{"formula": "gaseous Cu(C7H10)(tfac) (C7H10 has SMILES C=C(C)C#CCC)", "case": "from the crystal with space group P-1, 2 formula units per primitive cell", "xc": "rev-vdW-DF2", "dipole moment [D]": 3.40, "lowest harmonic wavenumber [cm-1]": 21, "mean Cu-O bond length [Å]": 1.933, "mean Cu-C bond length [Å]": 1.936}
{"formula": "formation of CH₂OH* and H* from CH₃OH* on the Ru(0001) slab with EtCp preadsorbed at a surface density of 1.3 nm⁻²", "case": "periodic surface cell of 1.59 square nanometres", "xc": "RPBE//rev-vdW-DF2", "activation barrier from the adsorbed reactant [eV]": 1.05, "reverse activation barrier from the separately adsorbed products [eV]": 0.63}
{"formula": "amorphous InGaZnO_x (In/Ga/Zn molar ratio 2/1/1)", "case": "O atom (bonded to 1 Ga and 2 Zn; to 1 In, 1 Ga and 2 Zn without the defect; 2.64 Å from the defect) at interstitial H (charge -1; as a hydroxyl; nearest metals In at 2.5 Å, Zn at 2.6 Å, Ga at 2.6 Å, In at 2.6 Å and In at 3.0 Å)", "xc": "HSE06 on r2SCAN geometries", "remark": "such values missed their lab check; a learned potential made the glass; it may ionize in a larger cell; metals trap two of the electrons, and in HSE06 such forms are almost never as stable as charge +1; includes a lasting rearrangement of the glass", "quadrupole coupling C_Q of ¹⁷O [MHz]": 5.09}
{"formula": "Co at the Σ3 (112)[1-10] symmetric tilt grain boundary in fcc Cu", "case": "one solute atom per 0.63 nm²", "xc": "r2SCAN", "remark": "this method missed its lab check", "segregation energy from a substitutional site in bulk Cu (negative if bound) (most stable site) [eV]": 0.01}
{"formula": "4H-carborundum", "case": "rhodium at an interstitial site (Rhᵢ), spin state with total moment 2 μB for defect charge +1 and 1 μB for defect charge 0, metastable form of the defect at charge 0", "xc": "DD-r2SCAN", "remark": "the spin is unsure", "mass-weighted displacement ΔQ between the charge states (+1/0) [amu^½ Å]": 10.01, "largest displacement of an atom between the charge states (+1/0) [Å]": 0.91}
{"formula": "single interstitial Ru atom in a-HfAl₂O₅", "case": "total charge -1, EF halfway between the band edges, sample mean over cells with the metal at each cell's lowest-energy site", "xc": "r2SCAN+rVV10 on r2SCAN geometries", "remark": "not checked against measurements; a learned potential made the glass; the glass settled further in some cells", "solution energy (against bulk Ru) [eV]": 4.46, "solution energy (against a free Ru atom) [eV]": -2.21}
{"formula": "Co(ads) on CoSi(100), mixed Co–Si termination", "case": "periodic surface cell of 1.17 square nanometres", "xc": "rev-vdW-DF2", "remark": "not checked against measurements; lies above a mixture of thinner and denser layers in rev-vdW-DF2; may be far too high, as forms that rebuild the surface were set aside", "mean formation energy per adsorbate (12.8 per nm², against Co(s)) [eV]": 0.54}
{"formula": "amorphous HfO₂ with 6.7 OH/nm²", "case": "HfCl4 adsorbed on a full inhibitor layer of (dimethylamino)trimethylsilane (bound by SiMe3(NMe2) + H* → SiC3H9* + C2H7N; 2.5 per nm²), 1.19 nm² supercell, gas pressure 10 Pa", "xc": "transition-state theory on ωB97M-V//r2SCAN+rVV10", "remark": "not checked against measurements; one patch of a glass that a learned potential made; with estimated vibrations", "log10 of the equilibrium fractional coverage by the intact molecule, ignoring reactions (250 °C)": -0.2}
{"formula": "amorphous TiO₂ with 4.1 OH/nm²", "case": "reaction [C4H9O3P]H* + MoCl5 → [C4H9O3P]MoCl4* + HCl at a full inhibitor layer of butylphosphonic acid (bound by BuPO3H2 + OH* → PC4H10O3* + H2O; 3.4 per nm²), less one molecule per cell,, 1.46 nm² supercell, gas pressure 10 Pa", "xc": "transition-state theory on HSE06-D3(BJ)//r2SCAN+rVV10", "remark": "not checked against measurements; from a constrained structure, not a true saddle; one patch of a glass that a learned potential made; the products lie above the transition state; the reference layer relaxed to a lower form; with estimated vibrations", "log10 of the net rate per site in s⁻¹, ignoring competing reactions (250 °C)": 4.0, "log10 of the net rate per site in s⁻¹, ignoring competing reactions (400 °C)": 3.1, "log10 of the net rate per site in s⁻¹, ignoring competing reactions (550 °C)": 2.3}
{"formula": "amorphous InGaZnO4 (cooled at 3 K/ps)", "case": "O atom (bonded to 2 In, 1 Ga and 1 Zn at 1.97 to 2.26 Å), defect-free, quenched sample 1", "xc": "HSE06 on r2SCAN geometries", "remark": "such values missed their lab check; a learned potential made the glass", "quadrupole coupling C_Q of ¹⁷O [MHz]": 1.71}
{"formula": "surface reaction BF₃_ads → BF₂_ads + F_ads on single-crystal Mo(321)", "xc": "harmonic transition-state theory on optB88-vdW//rev-vdW-DF2", "remark": "the same calculation in rev-vdW-DF2 missed its lab check on barriers", "log10 of the forward rate constant in s⁻¹ (200 °C)": 10.9, "log10 of the forward rate constant in s⁻¹ (300 °C)": 11.2, "log10 of the forward rate constant in s⁻¹ (400 °C)": 11.5, "log10 of the backward rate constant in s⁻¹ (300 °C, per site at unit coverages)": 5.4, "log10 of the reaction probability per collision from the gas (300 °C)": 0.0}
{"formula": "Al(CH₃) on Al/Ni-terminated NiAl(110) at an initial Al adatom coverage of 12.8 × 10¹⁴ cm⁻²", "case": "periodic surface cell of 0.94 square nanometres", "xc": "rev-vdW-DF2", "work function change on adsorption [eV]": -0.03, "highest harmonic wavenumber of the adsorbate [cm-1]": 3014}
{"formula": "gas-phase dissociative ionization e⁻ + SbCl2(NMe2) → SbCl2⁺ + NMe2 + 2 e⁻", "xc": "PBE0-D3(BJ)//ωB97X-D3(BJ)", "remark": "not checked against measurements", "thermochemical threshold energy at 0 K [eV]": 10.62}
{"formula": "gas-phase reaction AlBr3 + H2S → AlBr2(SH) + HBr", "xc": "r2SCAN-D4//ωB97M-V", "remark": "not checked against measurements; the saddle lies below the separated products; the barrier from the reactants' complex may be much higher", "activation enthalpy at 298 K (one step, from separated reactants) [kJ/mol]": -1.1}
{"formula": "isolated Co⁰–Cu⁰ atom pair", "case": "energies in the center-of-mass system, classical scattering by the repulsive branch of the lowest state identified", "xc": "scalar-relativistic LDA", "remark": "not checked against measurements", "momentum-transfer cross section (at 100 eV) [Å²]": 3.25, "momentum-transfer cross section (at 300 eV) [Å²]": 2.05, "momentum-transfer cross section (at 1000 eV) [Å²]": 1.08, "momentum-transfer cross section (at 3000 eV) [Å²]": 0.572}
{"formula": "Mg_Si defect in the topmost plane of the Si-terminated (011) surface of IrSi", "case": "lattice constants ordered b < a < c", "xc": "RPBE on rescaled rev-vdW-DF2 geometries", "remark": "the same calculation in rev-vdW-DF2 missed its lab check on pure metals; reference state: a whole plane shifted sideways, so it may depend on the slab's size", "segregation energy (from the like site 4.5 Å deep, negative if this site is favored) [eV]": -1.09}